DFT results

With DFT-PBEsol, we obtain for half-Heusler HfNiSi a volume of 15.6 Å³/atom.